Calculated properties

compound, case, method, Bader charge of Hf (one atom 3.6 Å from the defect's centre) [e], Bader charge of O (one atom 3.6 Å from the defect's centre) [e]
monoclinic hafnium oxide, "Pb on the Hf site, charge 0", r2SCAN, 2.65, -1.29